We ran r2SCAN+rVV10 on kesterite-type Cu2ZnGeSe4 and found that its formation energy is -0.42 eV per atom.
When Na2MgSnSe4 (space group P2/c) is calculated with r2SCAN+rVV10, the formation energy is -1.09 eV per atom.
When cubic RhSi (space group P213) is calculated with DFT-PBE, the formation energy is -0.79 eV per atom. Measurements on it find a formation enthalpy of -122.17 kJ/mol.
We ran r2SCAN+rVV10 on Si2O3(OH)2·2H2O (space group Fdd2) and found that its formation energy is -1.82 eV per atom. In the lab, H6Si2O7 (phase not stated) shows a formation enthalpy of -611.2 kcal/mol (298 K).